* surface reaction CH3OH(ads) → CH3O(ads) + H(ads) on Ru(0001) precovered with 1.3 ethylcyclopentadienyl groups per nm², 1.59 nm² cell: rev-vdW-DF2 (remark: this method missed its lab check on clean surfaces' barriers; any barrier to entering the layer is left out) E_TS relative to the gas-phase reactant -0.11 eV
* β-Ga2O3 (C2/m) with F on 1.67% of the O sites (9.5×10²⁰ cm⁻³), periodic array of neutral dopants, site beside 3 Ga (1 of them tetrahedral), at the undoped r2SCAN lattice, site symmetry m, no spin-orbit coupling: LAK on r2SCAN geometries (remark: the same calculation in HSE06 missed its lab check; another form is close in energy, and other methods may prefer it) theoretical doped-minus-undoped band gap difference using the host-like band edges -0.060 eV
* amorphous Nb2O5 with one added K atom, charge +1, mean over cells: PBEsol on r2SCAN geometries (remark: not checked against measurements; a learned potential made the glass) diffusion barrier for 10 Å of travel starting at the global-minimum site 2.20 eV
* CuCl(110), ligand transfer Cl* + CF3COOH → CF3COO* + HCl, which hands CF3COO to a top Cu atom (originally bonded to 3 Cl), 1.60 nm² cell: r2SCAN+rVV10 (remark: this method missed its lab check on barriers; a higher saddle may lie on the way; no saddle was found; the ligand ends on another atom; the whole slab distorted, so it may not be the real surface) overall energy barrier, desorption included (largest energy rise from any state to any later state) 1.29 eV
* a-InGaZnO4 cooled at a rate of 270 × 10¹² K/s, In atom (bonded to 5 O and 1 H; to 6 O without the defect; 1.83 Å from the defect) at interstitial H (charge -1; as H on metal; nearest metals Zn at 1.6 Å, In at 1.8 Å, Zn at 3.0 Å, Ga at 3.2 Å and In at 3.3 Å): DFT-r2SCAN (remark: not checked against measurements; a learned potential made the glass; usually not the lowest form at this charge; includes a lasting rearrangement of the glass; without the cell's charged background, about 0.2 eV higher per unit of positive charge; with the core hole its sign may differ) initial-state In 1s binding energy relative to the average for indium in the defect-free film 0.06 eV, defect-induced initial-state shift in the In 1s binding energy of the same atom 0.17 eV
* amorphous oxide with a metal composition of In:Ga:Zn = 1:2:1, Ga atom (bonded to 4 O; 3.87 Å from the defect) at an O vacancy (charge 0; the missing O was bonded to 1 In and 2 Ga; nearest metals Ga at 1.4 Å, In at 1.7 Å, Ga at 2.9 Å, Zn at 3.3 Å and Ga at 3.4 Å): DFT-r2SCAN (remark: such values missed their lab check; a learned potential made the glass) ⁷¹Ga quadrupolar coupling constant C_Q -35.6 MHz, electric-field-gradient (EFG) asymmetry η 0.53
* cubic W (tungsten) [Im-3m], phosphorus on the tungsten sublattice at the γ_us configuration for (110) slip by 1/2[1-11]: PBEsol on r2SCAN geometries (remark: not checked against measurements) E_seg at the site nearest the fault plane, negative for binding -1.133 eV
* hydroxylated monoclinic HfO2(001), with 7.6 bridging OH per nm², surface O atom (bonded to 3 Hf; 1.7 Å below the surface's top heavy atom; one of 4 alike): PBEsol ΔSCF on r2SCAN+rVV10 geometries (remark: its lab check passed, but had no case like this) O 1s ionization potential (IP, relative to vacuum, aligned to one experimental line) 535.31 eV, ΔBE(O 1s) vs. the substrate peak -0.09 eV